First-principles data

compound & symmetry & case & method & surface energy σ [J/m²] \\
\hline
NiRuGa2 & P4/mmm & (001) surface, ending in half a plane of Ga over NiRu & r2SCAN meta-GGA & 1.8 \\